Computed values

compound & space group & system & method & remark & result & experiment \\
\hline
CuAu-I-type MnNi & - & - & rSCAN & - & magnetic moment 0.00 μB/atom & - \\
BiGaSO6 & #149 & - & GGA-PBEsol & - & static relative permittivity 31.5 & - \\
Au7Co & #225 & using the Ir7Co cell parameters & LDA (VWN) & - & magnetic moment 0.14 μB/atom & - \\
PdNiInSn & #99 & using the PdNiInBi cell parameters & rMS-RPBEl & - & electronic DOS in a window of about ±0.2 eV centered on the Fermi energy 0.416 states/eV per atom; average Fermi velocity 6.340 10⁵ m/s & - \\
SrVSbO6 & #2 & P-1 site ordering, fraction of unlike pairs = 67% & HSE06 & - & median energy of optical transitions 8.048 eV & - \\
CsICl6 & R-3 & -1.5% biaxial strain in the (0001) plane & HSE06 & - & optical absorption threshold at 10 per micron 3.344 eV; reflectivity R(λ = 589 nm) 13.66 %; refractive index at 589 nm 2.173; k (589 nm) 0.000; refractive index at 193 nm 0.361; k (193 nm) 1.753 & - \\
UO2H2 & #166 & - & SevenNet-l3i5+D3(BJ) (machine-learned potential) & without LO-TO splitting & highest-frequency Γ mode without LO–TO splitting 897 cm^-1 & - \\
Nb2CSb MAX phase & #194 & - & AM05 & - & E_f -0.49 eV/atom & - \\
V5Te4 & #87 & under an applied pressure of 3 GPa & PBEsol+DMFT & - & computed band-gap energy 0.00 eV & - \\
tetragonal Mo2B & I4/mcm & - & LDA & - & electronic DOS in a window of about ±0.2 eV centered on the Fermi energy 0.716 states/eV per atom & - \\
Ru3Al4 & R-3m & - & r²SCAN & - & mass density 6.623 g/cc; average nearest-neighbor distance 2.514 angstrom; length of lattice vector a 4.200 angstrom; lattice constant c 20.24 angstrom; average distance from the Ru site to its first coordination shell 2.699 angstrom & - \\
Sc3Zr3MnSb2 & #189 & under an applied pressure of 1 GPa & PBEsol+DMFT & - & maximum long-time d-shell magnetic moment in the paramagnetic phase 0.630 Bohr magnetons; maximum short-time (τ = 0) d-shell moment 2.065 Bohr magnetons; mass enhancement factor 1.127 & - \\
La2Pd4Ga3Si & #115 & - & GGA-PBEsol & - & V/N 18.8 Å3/atom & - \\
tungsten diselenide & #11 & - & PET-OMat-S (machine-learned potential) & doubtful: it includes the strain energy of another functional's geometry & E_f -0.44 eV/atom & WSe2 (P63/mmc): formation enthalpy -185.5 kJ/mol (powder, 298.15 K, fluorine combustion calorimetry) \\
C12H8Br2CuN4 & P-1 & - & r²SCAN & doubtful: it includes the strain energy of another functional's geometry & E_f -0.03 eV/atom & - \\
chalcopyrite silver gallium sulfide & - & - & GGA-PBEsol & - & E_f -0.52 eV/atom & formation enthalpy -302.8 kJ/mol (298 K, EMF) \\